Simulation summary

crystal	space group	theory	E_form [eV/atom]
Ta2Ga5	P4/mbm	r2SCAN meta-GGA	-0.2
Hf2Al3	Fdd2	r2SCAN meta-GGA	-0.5
cubic pyrochlore scandium pyrogermanate	-	r2SCAN meta-GGA	-2.8
AgZnGaTe3	C222_1	r2SCAN meta-GGA	-0.4